First-principles data

When Ti5Mo4Pd (space group #123) is calculated with DFT (r2SCAN), the interband ε2 (3 eV) is 18 and the interband ε2 (5 eV) is 13.